Computed values

According to r2SCAN meta-GGA, As-core undissociated 60° dislocation with Ni on the Ga site, in GaAs (F-43m) (Burgers vector 1/2⟨110⟩, line along ⟨110⟩, glide plane (111), core structure: glide set, with a 5/7 ring and a single period, one defect per 16.0 Å of line) (remark: an electronic state is unsure) has a d_NN(Ni), bulk, q = -1 of 2.35 Å, a Löwdin partial charge of Ni in the bulk for the -1 charge state of 0.81 e and a Hirshfeld magnetic moment of Ni in the bulk in charge state -1 of 1.25 μ_B.